Simulation summary

1. amorphous SiO2 with 4.1 OH per nm², reaction O-H* + RuO4 → O-RuO3(OH)* at a full inhibitor layer of butanoic acid (bound by nPrCOOH + OH* → C4H7O2* + H2O; 3.4 per nm²), 1.45 nm² cell: r²SCAN+rVV10 (remark: an unconfirmed saddle; one patch of a glass that a learned potential made; the slab has a lower form) transition-state H-O distance of the reacting pairs, shorter of the two 1.10 Å, transition-state H-O distance of the reacting pairs, longer of the two 1.35 Å, transition-state Ru–O distance (reacting atoms) 2.32 Å
2. a free-standing (100) film of 3 cation layers cut from rutile (P42/mnm) TiO2, bare: PBEsol on r²SCAN+rVV10 geometries (remark: not checked against measurements; these methods wrongly put other TiO2 phases below rutile) total energy referenced to the bulk rutile structure (space group P42/mnm) 520.6 meV per cation
3. Al substituting for Cu at the coincidence interface of Al-terminated θ-CuAl2(001) with TiN(001), TiN strained 0.3% and 0.3% to fit a 1:4 surface-cell match at 0°, antisite density one per 0.72 nm²: PBEsol (remark: not checked against measurements; an idealized interface, with no sites tried inside the TiN) ΔE_seg for the lowest-energy segregation site, bulk CuAl2 substitutional reference (negative = attractive) 0.30 eV
4. Si-terminated IrSi(011) with one Si atom in the surface plane replaced by W, c > a > b cell setting: rev-vdW-DF2 height h of W above the top atoms of the bare surface 0.41 Å, W displacement from the ideal lattice site 0.41 Å, shortest d(W–Ir) 2.47 Å, shortest d(W–Si) 2.79 Å, net Bader charge of W 0.83 e, maximal displacement magnitude among host atoms 0.11 Å
5. ruthenium monosilicide (Pm-3m, no. 221), unsupported 1.9-nm-thick nanosheet with (100) faces, made, 13 atomic layers, Si-terminated on both sides, T = 300 K, transport along [011]: r²SCAN (remark: not checked against measurements) ballistic-limit G/W (chemical potential shift Δμ = -0.2 eV) 13.8 G₀/nm, ballistic-limit G/W (chemical potential shift Δμ = -0.1 eV) 14.6 G₀/nm, ballistic-limit G/W (chemical potential shift Δμ = +0.1 eV) 14.2 G₀/nm, ballistic-limit G/W (chemical potential shift Δμ = +0.2 eV) 11.9 G₀/nm
6. Mo(110) (clean surface), bis(ethylbenzene)molybdenum adsorbed on a full inhibitor layer of acetic acid (bound by AcOH → C2H3O* + O* + ½ H2; 3.9 per nm²), less one molecule per cell,, 1.54 nm² slab cell, gas phase at 10 Pa: transition-state theory on optB88-vdW//r²SCAN+rVV10 (remark: not checked against measurements; the adsorbed precursor is ionized, so this holds only at about one per cell; with estimated vibrations) log10 of the equilibrium fractional coverage by the intact molecule at 250 °C, ignoring reactions 0.0
7. aqueous reaction H13FSi9 (SMILES F[Si]12[SiH2][SiH]3[SiH2][SiH]([SiH2][SiH]1[SiH2]3)[SiH2]2) + H2O → H15FOSi9 (SMILES O[Si]1(F)[SiH2][SiH]2[SiH2][SiH]([SiH3])[SiH2][SiH]1[SiH2]2), un-ionized molecules at 1 M in pure water, without explicit solvation: LC-ωPBE-D3(BJ)/SMD//B3LYP-D4 (remark: checked against only a few measurements) ΔG at 25 °C -62.4 kJ mol⁻¹
8. the reaction Zn(C2H5)* + H* → Zn* + C2H6* on Ru(0001): harmonic transition-state theory on r²SCAN+rVV10//rev-vdW-DF2 (remark: the same calculation in rev-vdW-DF2 missed its lab check on barriers) log10 of the forward rate constant in s⁻¹ at 200 °C, per site at unit coverages -1.1, log10 of the forward rate constant in s⁻¹ at 300 °C, per site at unit coverages 1.3, log10 of the forward rate constant in s⁻¹ at 400 °C, per site at unit coverages 3.0, lg(k_rev/s⁻¹) at 300 °C, site-normalised, unit coverages 1.4
9. non-crystalline Al2O3 carrying 7.2 fluorine atoms per nm² of surface, surface F atom (bonded to Al; 0.3 Å above the adsorbate-free surface's top heavy atom) beside intact adsorbed EtSH, areal coverage of 0.90 per square nanometer: r²SCAN ΔSCF on r²SCAN+rVV10 geometries (remark: its lab check passed, but had no case like this; one small patch, and a learned potential made the glass; the surface is metastable, as it has a lower form; a bond of the surface opens) F 1s BE (vs. E_vac of the adsorbate-free surface, one-point calibration to experiment) 691.32 eV
10. an isolated pair of neutral C and Cs atoms, lowest electronic state found, spin-unrestricted: scalar-relativistic r²SCAN number of unpaired electrons (nα − nβ) at r = 1.6 Å 1, number of unpaired electrons (nα − nβ) at r = 1.8 Å 1, number of unpaired electrons (nα − nβ) at r = 2 Å 3, number of unpaired electrons (nα − nβ) at r = 2.2 Å 3
11. the reaction P2* → 2 P* on Ni/Si-terminated NiSi(111): r²SCAN+rVV10//rev-vdW-DF2 (remark: not checked against measurements) reaction energy with each species adsorbed separately -0.76 eV
12. tetragonal BaTiO3 (P4mm), Hf on Ba's site: HSE06 (remark: the perfect host is probably unstable at 0 K) nearest-neighbour Hf–O distance, charge state +2 2.01 Å, off-center distance of the Hf dopant, charge state +2 0.87 Å, nearest-neighbour Hf–O distance, charge state +1 2.01 Å, off-center distance of the Hf dopant, charge state +1 0.87 Å
13. diamond cubic silicon (Fd-3m, no. 227), Ru at an interstitial site, charge 0, spin 1, about Td symmetry, nucleus: Si with 4 Si at 2.33 to 2.39 Å and 1 Ru at 2.44 Å, 2.44 Å from the atom with the most spin, mean of 4 alike: PBEsol on HSE06 geometries (remark: the isotropic part lacks core polarization) ²⁹Si a_iso -6.51 MHz, silicon-29 dipolar hyperfine coupling constant (A∥ − A_iso)/2 3.99 MHz
14. amorphous InGaZnO4 with 6.9 OH groups/nm², Ga atom (bonded to 3 Cl, and to O of the surface) of intact adsorbed GaCl3, areal coverage of 0.86 per square nanometer: r²SCAN ΔSCF on r²SCAN+rVV10 geometries (remark: its lab check passed, but had no case like this; one small patch, and a learned potential made the glass; the surface is metastable, as it has a lower form; its calibration, in a metal, may not carry over; at best metastable, as a reacted form is lower) Ga 2p3/2 BE (vs. E_vac of the adsorbate-free surface, one-point calibration to experiment) 1123.71 eV
15. D019 Ir3W, r²SCAN geometry: LAK + Boltzmann transport with a constant relaxation time (remark: the same calculation in r2SCAN missed its lab check on Hall coefficients for a constant mean free path; a component's sign depends on the scattering that is assumed) low-field ordinary Hall constant at 295 K for a field applied along the a direction (positive if hole-like) -0.050 ×10⁻¹⁰ m³/C, RH (ordinary, B → 0, B ∥ c, T = 295 K, negative if electron-like) 4.05 ×10⁻¹⁰ m³/C, orientationally averaged weak-field ordinary Hall coefficient at 295 K 1.32 ×10⁻¹⁰ m³/C
16. 4H-silicon carbide, Al on the Si site, at a hexagonal (h) Si lattice site, total spin moment 1 μB in the 0 charge state and 0 μB in the -1 charge state: HISS (remark: such values missed their lab check) emission bandwidth at 0 K for electron capture by a center of charge 0 0.51 eV
17. an isolated pair of neutral Ne and Mg atoms, lowest electronic state found, classical scattering by the repulsive part of the potential, by centre-of-mass energy: scalar-relativistic ωB97M-V (remark: not checked against measurements) MTCS at 100 eV 2.27 Å², MTCS at 300 eV 1.16 Å², MTCS at 1000 eV 0.465 Å², MTCS at 3000 eV 0.185 Å²
18. monoclinic HfO2 (P21/c), Hg on Hf's site, net spin 1 μB at charge -3 and 0 μB at charge -4, in a metastable form at charge -4: DD-r²SCAN (remark: one charge is never the lowest (negative U); one vibration describes it poorly; such barriers missed their lab check, and real ones can be far lower) electron capture barrier Eb (classical, CCD, initial charge state q = -3) 0.20 eV, Marcus activation energy for electron capture by the defect in charge state -3 0.07 eV
19. aqueous conversion of [Cu(CH3O3S)(H2O)5]⁺ (octahedral, doublet, ligand bound by 1 sulfuryl O) to [Cu(CH3O3S)(H2O)4]⁺ (square pyramidal, doublet, ligand bound by 1 sulfuryl O), balanced by liquid water; ligand, in any protonation state: methanesulfonate: LC-ωPBE-D3(BJ)/SMD//B3LYP-D4 with no outer waters (remark: not checked against measurements) standard Gibbs free energy change at 25 °C -3.6 kJ mol⁻¹
20. [Co(C2H8N2)2(H2O)2]2+ cation in aqueous media, octahedral, quartet, ligand bound by 4 amine N; ligand, in any protonation state: ethylenediamine: ωB97M-V/SMD//B3LYP-D4 with no outer waters Wiberg index of the cobalt–amine nitrogen bond 0.20, Wiberg index of the cobalt–water bond 0.13
21. amorphous In2O3, In atom (bonded to 6 O; to 5 O without the defect; 2.58 Å from the defect) at interstitial H (charge +1; as a hydroxyl; nearest metals In at 2.5 Å, In at 2.6 Å, In at 2.7 Å, In at 2.7 Å and In at 2.7 Å): LAK on r²SCAN geometries (remark: such values missed their lab check, which had only other elements; a learned potential made the glass) ¹¹⁵In quadrupolar coupling constant C_Q 111 MHz
22. the reaction Rh(C2H4)(Cp)* → Rh(Cp)* + C2H4* on Al/Rh-terminated RhAl(110): optB88-vdW//rev-vdW-DF2 (remark: this method puts whole depositions too far uphill) reaction energy with each species adsorbed separately -0.53 eV
23. gas-phase reaction of MoBr4 with SiH4 giving the oxidative-addition product MoH(SiH3)Br4: ωB97M-V on a saddle from the learned potential OrbMol-v2 (remark: not checked against measurements; DFT didn't confirm this saddle) singlet transition-state energy without ZPE relative to the free reactants 102.4 kJ mol⁻¹
24. aqueous conversion of [CrF4(OH)(H2O)]²⁻ (octahedral, quartet) to [CrF4(OH)]²⁻ (square pyramidal, quartet), equation balanced using liquid H2O: PBE0-D3(BJ)/SMD//B3LYP-D4 with no outer waters (remark: not checked against measurements) standard Gibbs free energy change at 25 °C 16.3 kJ mol⁻¹
25. gaseous Hf(NMe2)3(OEt), name: tris(dimethylamido)(ethoxo)hafnium: B2GP-PLYP-D3(BJ)//ωB97X-D3(BJ) (remark: not checked against measurements) ionisation energy (vertical) 7.67 eV, adiabatic ionisation energy 6.93 eV
26. TiN(001)–amorphous HfO2–TiN(001) junction with O added at an areal density of 5.2 nm⁻², O atom (bonded to 1 Ti at 1.87 Å and 2 Hf at 2.18 to 2.20 Å; 2.8 Å from the defect's centre; 2.1 Å into the amorphous HfO2 from the electrode's outer plane) at Cl on N's site (in the electrode's outer plane) in a stack: LAK ΔSCF on r²SCAN geometries (remark: atoms' shifts narrowly missed their lab check; one small model of the interface; the stack has a lower, rebuilt form; includes a wider rearrangement of the stack; atoms move off their sites) defect-induced shift in the O 1s binding energy of the same atom 0.54 eV
27. the reaction SiHOC(CF3)(CHC(CF3)(O))* → hfac* + SiH* on Ir(111), hfac: hexafluoroacetylacetonate: rev-vdW-DF2 (remark: this method missed its lab check) reaction barrier measured from the adsorbed reactant 0.63 eV
28. polar Pca2₁ phase of Hf0.5Zr0.5O2 with 12.5 cat.% Ce, zero external stress, random alloy modelled by one Hf14Zr14Ce4O64 SQS: LDA unit-cell dimension a 5.230 Å, lattice constant b 5.050 Å, cell length c 5.076 Å
29. [Zr(C10H12N2O8)(H2O)2](aq), dodecahedral, singlet, ligand bound by 2 amine N and 4 carboxyl O; ligand, in any protonation state: ethylenediaminetetraacetate: ωB97M-V/SMD//B3LYP-D4 with no outer waters intrinsic atomic orbital (IAO) charge of the Zr atom 1.70 e, intrinsic atomic orbital charge on the ethylenediaminetetraacetate ligand -2.08 e, average net charge per water ligand from IAO population analysis 0.19 e, maximum hydrogen IAO charge 0.439 e
30. Rh(111) with one Rh atom 4.3 Å below the surface replaced by F: RPBE on rescaled rev-vdW-DF2 geometries (remark: the same calculation in rev-vdW-DF2 missed its lab check on pure metals) energy to replace one rhodium atom with fluorine, referred to gaseous HF less half a molecule of H2 and to solid rhodium 4.03 eV
31. W(110) (clean surface), (cyclopentadienyl)tris(dimethylamido)hafnium adsorbed on a full inhibitor layer of hexanethiol (bound by HexSH → C6H13S* + ½ H2; 6.1 per nm²), less one molecule per cell,, 1.48 nm² periodic slab model: rev-vdW-DF2//r²SCAN+rVV10 (remark: not checked against measurements; the reference layer relaxed to a lower form) molecular adsorption energy, E(surface + molecule) − E(surface) − E(molecule) -0.68 eV
32. amorphous In-Ga oxide (In:Ga = 3:1), Ga atom (bonded to 4 O; 2.46 Å from the defect) at interstitial H (charge -1; as a hydroxyl; nearest metals Ga at 2.5 Å, Ga at 2.5 Å, In at 2.5 Å, In at 2.6 Å and In at 2.7 Å): LAK on r²SCAN geometries (remark: such values missed their lab check; a learned potential made the glass; metals trap two of the electrons, and in HSE06 such forms are almost never as stable as charge +1; the sign means little, as η is near 1) ⁷¹Ga quadrupolar coupling constant C_Q -14.1 MHz